Compound  Symmetry  Method  Remark  Formation energy [eV per atom]
WC-type MoP  -  hybrid DFT (HSE06)  doubtful: it includes the strain energy of another functional's geometry  -0.74
HfVPt2  Imma, orthorhombic  AM05  -  -0.59
YNiNS  R-3m, rhombohedral  DFT (LDA)  doubtful: it includes the strain energy of another functional's geometry  -1.06
MgCu2SnSe4  P-42m  LAK  doubtful: it includes the strain energy of another functional's geometry  -0.62
MnGa2Sn6  P-62m, hexagonal  MACE-MPA-0 (machine-learned potential)  not the ground state  0.06
Ta2VRh  P4/mmm, tetragonal  DFT (LDA)  -  -0.30
LaScGa2  P4/mmm, tetragonal  r²SCAN+SOC  -  -0.65
Ba2Sr2AsSbBr2  P2/m, monoclinic  DFT (r2SCAN)  -  -1.83
ScYN2  Cmmm, orthorhombic  DFT (LDA)  -  -2.13
RbAu3Te2  P-3m1, trigonal  DFT (PBEsol)  -  -0.27
LuAuSi  P6_3mc, hexagonal  DFT (PBEsol)  -  -0.82
Cu2CoSiSe4  I-42m, tetragonal  SevenNet-l3i5 (machine-learned potential)  -  -0.23
In3GaB2As6  P3m1  r²SCAN+D3(BJ)  doubtful: it includes the strain energy of another functional's geometry  0.00
YMn2Pb2  I4/mmm, tetragonal  DFT (PBEsol)  not the ground state  0.20
KCdIrH6  F-43m, cubic  RPA@r²SCAN  -  -0.10
NbNi2  Fd-3m, cubic  RPA@r²SCAN  -  -0.15